{"formula": "ScHfZrRh", "sg": "P4mm", "xc": "r²SCAN", "density of electronic states at εF [per eV per atom]": 0.79}